Calculated properties

- Mo2N [P-31m, trigonal], on the lattice of V2N: hybrid DFT (HSE06) theoretical band gap 0.0 eV [lab value: unstrained Mo2N (phase not stated): band gap = 0 eV (a metal, no gap)]
- CuMg5 [P-62m, hexagonal]: DFT (LDA) D(E) averaged from about 0.2 eV below to about 0.2 eV above E_F 0.275 states/eV per atom
- NbRh3 [Pm-3m], -1% biaxial strain in the (111) plane: hybrid DFT (HSE06) D(E) averaged from about 0.2 eV below to about 0.2 eV above E_F 0.353 states/eV per atom, mean Fermi velocity ⟨v_F⟩ 7.027 10⁵ m/s, ΔE vs. the undeformed cell 5.921 meV/atom, mean in-plane stress σ_∥ (positive = tensile) -6.772 GPa
- Nb2TiSiC4 [P3m1]: vdW-DF3-opt1 heat of formation 0.0 eV/atom
- AgNaTe [Cmme, orthorhombic]: DFT (r2SCAN) (remark: doubtful: it relaxed to a cell whose proportions differ from the given one's by over 8%) theoretical band gap 2.2 eV
- HfSi2GeO8 [Cmm2]: DFT (r2SCAN) average electron effective mass 0.48 m0
- BiInS3 [R-3, rhombohedral]: r²SCAN+D3(BJ) (remark: doubtful: it includes the strain energy of another functional's geometry) heat of formation -0.6 eV/atom
- high-temperature hexagonal Al2BaO4, -1.5% uniaxial strain along [1-100]: rigid-ion Morse (force field) ΔE vs. the undeformed cell 0.743 meV/atom, applied uniaxial stress (σ > 0 for tension) -1.099 GPa
- Au3RbTe2 [P-3m1, trigonal]: DFT (r2SCAN) heat of formation -0.4 eV/atom
- B6Ta2W [R-3m, rhombohedral]: HISS (remark: without LO-TO splitting) highest Γ-point phonon frequency 916 1/cm
- AgPd5 [P4/mmm, tetragonal]: DFT (r2SCAN) D(E) averaged from about 0.2 eV below to about 0.2 eV above E_F 1.594 states/eV per atom
- GaLuNY2 [P4/mmm, tetragonal], on the lattice of Y2ScGaN: optB88-vdW D(E) averaged from about 0.2 eV below to about 0.2 eV above E_F 0.381 states/eV per atom
- Ag2K2Se4Ti [C222, orthorhombic]: rMS-RPBEl heat of formation -0.9 eV/atom
- CrMo2Ru6Si3 [Immm, orthorhombic]: DFT (r2SCAN) (remark: doubtful: it relaxed to a cell whose proportions differ from the given one's by over 8%) heat of formation -0.3 eV/atom
- As2CNTi4 [P-3m1, trigonal]: HSEsol D(E) averaged from about 0.2 eV below to about 0.2 eV above E_F 0.372 states/eV per atom
- BaCuIrNi [R3m, rhombohedral], +1.6% biaxial strain in the (0001) plane, other dimensions held: DFT (LDA) theoretical band gap 0.0 eV